Calculated properties

We ran r2SCAN ΔSCF on r2SCAN+rVV10 geometries on a surface Ge atom (bonded to H, Si and Ge, and to N of the adsorbate; 1.6 Å below the adsorbate-free surface's top heavy atom) beside reacted NF3 (split into F2N (on Ge) and F (on Si)) on Si<sub>0.5</sub>Ge<sub>0.5</sub>(100) with every Si–Ge dimer saturated by OH (on Si) and H (on Ge), adjacent dimers in a row oppositely oriented (coverage 0.82 × 10¹⁴ cm⁻²) (remark: one random arrangement of the alloy; a 3p hole stands in for the 3d one; other products may be lower) and found that its BE(Ge 3d5/2) relative to E<sub>vac</sub> of the surface prior to adsorption (single-line experimental calibration) is 34.12 eV, its Ge 3d5/2 relative binding energy (substrate line set to zero) is 0.80 eV, its initial-state contribution to the substrate-referenced germanium 3d5/2 binding-energy shift is 0.46 eV and its Ge 3d5/2 core-level shift from the substrate line (final-state part only) is 0.34 eV.

When a surface Ge atom (bonded to 2 O and 3 Ge; 1.6 Å below the adsorbate-free surface's top heavy atom) beside reacted InMe3 (split into C2H6In (on O) and CH3 (on Ge)) on Ge(100)-(2×1) with one OH and one H coadsorbed on each dimer in a non-alternating arrangement along the row (coverage 0.78 × 10¹⁴ cm⁻²) is calculated with r2SCAN ΔSCF on r2SCAN+rVV10 geometries (remark: its lab check passed, but had no case like this; a 3p hole stands in for the 3d one; other products may be lower), the BE(Ge 3d5/2) relative to E<sub>vac</sub> of the surface prior to adsorption (single-line experimental calibration) is 34.61 eV, the Ge 3d5/2 relative binding energy (substrate line set to zero) is 0.77 eV, the initial-state contribution to the substrate-referenced germanium 3d5/2 binding-energy shift is 0.51 eV and the Ge 3d5/2 core-level shift from the substrate line (final-state part only) is 0.26 eV.